Formula	System	Functional	Remark	Result
amorphous HfO2 with 6.7 OH per nm²	reaction [C4H9S]* + HfCp(OMe)3 → OMe* + [C4H9S]Hf(C5H5)(OMe)2 (HfCp(OMe)3 = (cyclopentadienyl)trimethoxohafnium) at a full inhibitor layer of butanethiol (bound by BuSH + OH* → C4H9S* + H2O; 3.3 per nm²), 1.19 nm² cell	HSE06-D3(BJ)//r²SCAN+rVV10	not checked against measurements; one patch of a glass that a learned potential made	reaction energy from the separated reactants to the separated products 0.15 eV
TiN(111) covered by a complete O layer continuing the N sublattice, with H on one third of the O atoms	reaction Ru(PhEt)(Et-chd) → C16H21Ru* + H* (by C-H scission; Ru(PhEt)(Et-chd) = (1-ethyl-1,4-cyclohexadiene)(ethylbenzene)ruthenium), 0.93 nm² surface unit cell	rev-vdW-DF2//r²SCAN+rVV10	r2SCAN+rVV10 missed its lab check on barriers; crowded by its periodic images	energy barrier with respect to the adsorbed state 2.99 eV; transition-state energy referenced to the reactants at infinite separation 1.78 eV
bare W(110) surface	reaction [C3H5O]* + Hf(NMe2)4 → NMe2* + [C3H5O]Hf(NMe2)3* (Hf(NMe2)4 = tetrakis(dimethylamido)hafnium) at a full inhibitor layer of acetone (bound by acetone → C3H5O* + ½ H2; 4.7 per nm²), less one molecule per cell,, lateral cell area 1.48 nm², under 10 Pa of gas	transition-state theory on rev-vdW-DF2//r²SCAN+rVV10	not checked against measurements; an unconfirmed saddle; the product can fall back, so it assumes a further step that takes 1 s; with estimated vibrations	log₁₀ of the net reaction rate per surface site (s⁻¹) at 150 °C, side reactions ignored -19.2; log₁₀ of the net reaction rate per surface site (s⁻¹) at 250 °C, side reactions ignored -19.2; log₁₀ of the net reaction rate per surface site (s⁻¹) at 350 °C, side reactions ignored -19.3
bare Cu(100)	reaction MoCl5 → MoCl4* + Cl* at a full inhibitor layer of (dimethylamino)trimethylsilane (bound by SiMe3(NMe2) → SiC5H14N* + ½ H2; 2.0 per nm²), less one molecule per cell,, 1.01 nm² cell	rev-vdW-DF2//r²SCAN+rVV10	not checked against measurements	transition-state energy referenced to the reactants at infinite separation -3.11 eV; energy barrier with respect to the adsorbed state 0.32 eV; ΔE_TS, inhibited minus uninhibited surface, each at its best site -0.15 eV; adsorbed-product state energy with respect to the isolated reactants -3.31 eV
a-SiO2 in the dried state (surface concentration of free OH: 1.4/nm²) with Si sites that are strained and exposed	bis(ethylcyclopentadienyl)ruthenium adsorbed on a full inhibitor layer of aniline (bound by aniline → C6H6N* + H*; 1.4 per nm²), less one molecule per cell,, 1.45 nm² surface unit cell	optB88-vdW//r²SCAN+rVV10	not checked against measurements; crowded by its periodic images; one patch of a glass that a learned potential made; the slab has a lower form	energy change on adsorption of the intact molecule (negative if bound) -1.39 eV
bare Ru(0001)	reaction Ru(tmm)(CO)3 → Ru(tmm)(CO)2* + CO* (Ru(tmm)(CO)3 = tricarbonyl(trimethylenemethane)ruthenium) at a full inhibitor layer of acetone (bound by acetone → C3H5O* + ½ H2; 4.4 per nm²), 1.57 nm² cell	r²SCAN+rVV10	the inhibitors move aside, over an unknown barrier	shorter reacting Ru–C bond distance at the saddle point 2.03 Å; d_long(Ru-C) of the reacting pairs at the TS 2.94 Å; r‡(Ru–Ru) of the reacting pair 3.71 Å